gaseous Zn(CF3)2, name: bis(trifluoromethyl)zinc by binary-encounter-Bethe (BEB) theory on G0W0 levels//ωB97X-D3(BJ) (remark: this method missed its lab check) => peak total electron-impact ionization cross section 12.8 Å²
orthorhombic hafnia (HfO2) [Pca21], Y(Hf)–V(O), charge +2, spin 1/2, on the O site with 3 Hf at a mean 2.10 Å, about C1 symmetry, nucleus: Hf with 7 O at 2.08 to 2.23 Å, 2.11 Å from the atom with the most spin by HSE (remark: the electron may be partly the host's own; the isotropic part lacks core polarization) => principal ¹⁷⁷Hf hyperfine value (smallest in size) -15.8 MHz, principal ¹⁷⁷Hf hyperfine value (middle in size) -15.8 MHz, principal ¹⁷⁷Hf hyperfine value (largest in size) -17.2 MHz
an α-In2Se3-type monolayer of AlInSSe2 (Se-Al-S-In-Se from the bottom), the polar form is the one with its fourfold metal below, in a form that is polar, but stacked as AbBaC, on the polar form's lattice by DFT-LDA (remark: not checked against measurements) => energy relative to the polar form 3.36 meV per 5-atom cell
bulk crystalline LaCl3 [P63/m], etch reaction LaCl3(s) + CH3OH(g) → LaCl2(OCH3)(g) + HCl(g) by ωB97M-V//r2SCAN+rVV10 (remark: only r2SCAN+rVV10 has a lab check's verdict) => overall reaction energy per atom removed 4.21 eV
one Ta atom on free-standing monolayer 1H-MoS2 with one S vacancy in the top face, under 2% biaxial tensile strain by rev-vdW-DF2 on r2SCAN+rVV10 geometries (remark: not checked against measurements; from below, a trap on the path costs more to leave; leaving the opening costs more) => barrier to pass through the sheet from where it lands (from above) 2.88 eV, barrier to pass through the sheet from where it lands (from below) 1.52 eV
Zr(N(CH3)2)4 + H → Zr(CH3NCH2)(N(CH3)2)3 + H2 in the gas phase by PW6B95-D3(BJ)//ωB97X-D3(BJ) (remark: the same calculation in ωB97M-V missed its lab check on transition metals' reaction enthalpies) => reaction enthalpy at 298 K -74.3 kJ/mol
amorphous InGaZnO4 of low density (5.24 g/cm³), O atom (neighbours Zn at 2.03 Å (which has 4 O), Ga at 2.13 Å (5 O), In at 2.23 Å (6 O), In at 2.29 Å (6 O)), defect-free, quenched sample 5, 1 eV broadening, energy scale calibrated to ZnO's measured peak by LAK with a full core hole on r2SCAN geometries (remark: such values missed their lab check; a learned potential made the glass) => onset of the O K-edge absorption (where the cross-section reaches 0.25 Mb) 531.56 eV, centroid of the O K-edge absorption (over 528 to 548 eV) 538.00 eV, peak energy of the O K-edge absorption (1st of 2 peaks) 534.0 eV, peak energy of the O K-edge absorption (2nd of 2 peaks) 537.6 eV
tetragonal STO [I4/mcm], Co(Ti), net spin 2 μB at charge +1 and 1 μB at charge 0 by DD-r2SCAN (remark: the same atoms are lower as another defect; the spin is unsure; depends on the cell's size; the host itself traps this carrier about as well; may include a distortion of the host itself) => transition level above valence band (+1/0) 0.60 eV, transition level below conduction band (+1/0) 3.15 eV
amorphous ZrB2 with one Zr atom replaced by P, mean over sites by PBEsol on r2SCAN geometries (remark: not checked against measurements; a learned potential made the glass; some hops end in hardly any well; sites were chosen for an easy hop of the host's atom) => barrier to hop into a neighbouring Zr vacancy 0.49 eV
single W adatom on Mo(110) with Mg in a quarter of its top layer by r2SCAN+rVV10 (remark: this method missed its lab check on metal adatoms; the added element's arrangement is assumed) => adsorption energy from the free atom (negative if bound) -6.651 eV
cubic ruthenium aluminide (RuAl) [Pm-3m], one I atom captured by the Ru monovacancy, I next to 7 Ru and 7 Al, one Al atom moved from its own site to a site of Ru by PBEsol on rescaled r2SCAN geometries (remark: not checked against measurements; the lowest interstitial has a host atom off its site, which may take a high barrier to reach; the small cell strains the interstitial, raising its energy) => binding energy of interstitial I to the vacancy (positive if they attract, without zero-point energy) 6.20 eV, binding energy of interstitial I to the vacancy (positive if they attract, with zero-point energy from r2SCAN) 6.20 eV
F-43m CdTe host with lithium incorporated at 3.12% of the cadmium lattice positions (4.5×10²⁰ cm⁻³), periodic array of neutral dopants, at the undoped r2SCAN+rVV10 lattice, no spin-orbit coupling by HSE06 on r2SCAN geometries (remark: not checked against measurements) => dopant scattering potential for holes (rms matrix element times cell volume, between states 0.48 Å⁻¹ apart and 0.18 eV from the band edge) 19 eV Å³